When an unsupported (111) nanosheet comprising 6 cationic layers of orthorhombic Pca21-ZrO₂ (polar axis c, with 1 × (OH⁻ added on the positive face and H⁺ added on the negative face), doped with 1 Al for Zr and 1 interstitial H per 46 Å² cell, dopants in the outermost cation layer at the polarization's negative face) is calculated with r2SCAN+rVV10 (remark: not checked against measurements; includes a lasting rearrangement of the host), the Al solution energy with α-Al2O3 and H₂O as reactants and monoclinic ZrO₂ as product is -0.176 eV per Al.